{"formula": "monoclinic Zn2TeSe", "sg": "Cm", "case": "Ni dopant on a Zn site, 2a (0.24, 0, 0.75)", "xc": "r2SCAN+rVV10 with HSE06 band edges", "transition level above valence band (0/-1) [eV]": 1.21, "transition level below conduction band (0/-1) [eV]": 0.90}
{"formula": "SrTiO3", "sg": "I4/mcm", "case": "Hf migration by the interstitial mechanism, tetragonal, charge +4", "xc": "DFT (r2SCAN)", "migration barrier (in all three dimensions) [eV]": 3.03}
{"formula": "CuAlSe1.25S0.75", "sg": "I-42d", "case": "random substitutional alloy", "xc": "DFT (r2SCAN)", "formation energy [eV/atom]": -0.83}
{"formula": "monoclinic hafnium dioxide", "case": "N–Sn complex (N_O–Sn_Hf)", "xc": "hybrid DFT (HSE06)", "metastable transition level above valence band (+4/+3) [eV]": 1.26, "metastable transition level below conduction band (+4/+3) [eV]": 4.43, "metastable transition level above valence band (+3/+2) [eV]": 1.04, "metastable transition level below conduction band (+3/+2) [eV]": 4.64, "metastable transition level above valence band (+1/0) [eV]": 1.76, "metastable transition level below conduction band (+1/0) [eV]": 3.92}
{"formula": "BaMgNiF6", "sg": "P-31c", "case": "(10-10) surface, ending in Ni (out of MgNi) over half a plane of F, half a plane of F, Mg (out of MgNi) and Ba2F4, from the bulk band edges", "xc": "hybrid DFT (HSE06)", "electron affinity [eV]": 1.10}
{"formula": "cubic SrCa3F8", "sg": "Pm-3m", "case": "(221) face, top layer a half layer of F, then 2 Ca, from the bulk band edges", "xc": "DFT (r2SCAN)", "ionization energy [eV]": 8.10}
{"formula": "rhombohedral Ca3TaO6", "sg": "R-3", "case": "(10-11) face, top layer O, then Ca, O and Ta and, on the other side, top layer O, then Ca", "xc": "DFT (r2SCAN)", "mean surface energy [J/m²]": 0.89, "mean tensile surface stress averaged over directions [N/m]": 0.3}
{"formula": "monoclinic yttrium(III) oxide", "case": "(20-1) face, top layer O, then O and 2 Y, from the bulk band edges", "xc": "DFT (r2SCAN)", "ionization energy [eV]": 6.52}
{"formula": "monoclinic BaSi(PO4)2", "sg": "C2/m", "case": "Pr dopant on a Ba site", "xc": "hybrid DFT (HSE06)", "remark": "4f levels left out", "transition level above valence band (+1/0) [eV]": 5.39, "transition level below conduction band (+1/0) [eV]": 2.00, "transition level above valence band (0/-1) [eV]": 6.26, "transition level below conduction band (0/-1) [eV]": 1.14, "transition level above valence band (-1/-2) [eV]": 6.64, "transition level below conduction band (-1/-2) [eV]": 0.75}
{"formula": "orthorhombic HgZn2S3", "sg": "Fdd2", "case": "F dopant on a S site, 16b (0.02 0.42 0.62), allowed μi giving the lowest defect E_form", "xc": "r2SCAN with HSE06 band edges", "formation energy with Fermi level in mid gap [eV]": 0.61}
{"formula": "triclinic AgPdF6", "sg": "P-1", "case": "(01-1) face, top layer F, then F and F, from the bulk band edges", "xc": "DFT (r2SCAN)", "electron affinity [eV]": 8.19}
{"formula": "tetragonal CaB2C2", "sg": "I4/mcm", "case": "B vacancy", "xc": "r2SCAN with HSE06 band edges", "remark": "further charges may be stable", "emission width at 300 K (hole capture at charge +2) [eV]": 0.36}
{"formula": "orthorhombic Y2TiO5", "sg": "Pnma", "case": "Y vacancy, on the 4c site with fractional coordinates (0.14, 0.25, 0.56)", "xc": "hybrid DFT (HSE06)", "transition level above valence band (-2/-3) [eV]": 1.76, "transition level below conduction band (-2/-3) [eV]": 3.43}
{"formula": "tetragonal Fe7Ir", "sg": "P4/mmm", "case": "(101) face, top layer 2 Fe, then 2 Fe and FeIr and, on the other side, top layer 2 Fe, then FeIr", "xc": "DFT (r2SCAN)", "mean surface energy [J/m²]": 2.68, "mean tensile surface stress averaged over directions [N/m]": 0.1}
{"formula": "triclinic K3AlP2", "sg": "P-1", "case": "Si dopant on an Al site, Wyck. 2i, x/a = 0.34, y/b = 0.61, z/c = 0.99", "xc": "r2SCAN+rVV10 with HSE06 band edges", "remark": "further charges may be stable", "unpaired electrons (charge +1)": 0.00, "unpaired electrons (charge 0)": 1}
{"formula": "orthorhombic Y4N2S3", "sg": "Pnnm", "case": "C dopant on a N site", "xc": "r2SCAN with HSE06 band edges", "transition level above valence band (+3/+2) [eV]": 0.93, "transition level below conduction band (+3/+2) [eV]": 1.20, "transition level above valence band (+2/+1) [eV]": 1.23, "transition level below conduction band (+2/+1) [eV]": 0.90, "transition level above valence band (+1/-1) [eV]": 1.88, "transition level below conduction band (+1/-1) [eV]": 0.25}
{"formula": "rhombohedral Cu3VTe3S", "sg": "R3m", "case": "electron self-trapping", "xc": "DFT (r2SCAN)", "remark": "no self-trapped carrier was found", "trapping energy [eV]": 0.00}
{"formula": "baddeleyite (zirconium oxide)", "case": "Y–vacancy complex (Y_Zr–V_O)", "xc": "DFT (r2SCAN)", "remark": "at or just beyond a band edge in HSE06", "transition level above valence band (-1/-2) [eV]": 4.41}
{"formula": "rhombohedral Sr3Au2", "sg": "R-3", "case": "interstitial Sr (Sr_i) diffusion, path: the easiest that leads in all three directions", "xc": "r2SCAN on a learned potential's paths", "migration barrier in all three directions [eV]": 0.24}
{"formula": "Ruddlesden-Popper Sr2TiO4", "sg": "I4/mmm", "case": "Al on Ti's site", "xc": "r2SCAN with HSE06 band edges", "remark": "further charges may be stable", "transition level above valence band (0/-1) [eV]": 0.86, "transition level below conduction band (0/-1) [eV]": 2.66}
{"formula": "orthorhombic barium orthothiosilicate", "sg": "Pnma", "case": "(010) face, top layer a half layer of S, then Ba2SiS2", "xc": "r2SCAN+rVV10", "theoretical gap at face [eV]": 3.29}
{"formula": "diamond cubic elemental silicon", "sg": "Fd-3m", "case": "Al–Al complex (Al_Si–Al_Si)", "xc": "DFT (r2SCAN)", "lowest energy found relative to the nearest pair (charge -2, 3.85 Å apart) [eV]": -0.52, "lowest energy found relative to the nearest pair (charge -2, 4.52 Å apart) [eV]": -0.60, "lowest energy found relative to the nearest pair (charge -2, 5.45 Å apart) [eV]": -0.62}
{"formula": "BaGeSi3O9", "sg": "P-6c2", "case": "Ba vacancy", "xc": "r2SCAN with HSE06 band edges", "remark": "further charges may be stable", "zero phonon line (electron capture at charge -1) [eV]": 4.09, "relaxation energy (electron capture at charge -1) [eV]": 1.43, "mean phonon energy (electron capture at charge -1) [meV]": 81, "lower bound on the Huang Rhys factor (electron capture at charge -1)": 17.6, "classical barrier to nonradiative capture (electron capture at charge -1) [eV]": 1.24, "emission peak if radiative (electron capture at charge -1) [eV]": 2.66}
{"formula": "trigonal AlGeO3", "sg": "P-31m", "case": "O vacancy", "xc": "r2SCAN with HSE06 band edges", "emission width at 300 K (electron capture at charge +1) [eV]": 0.72}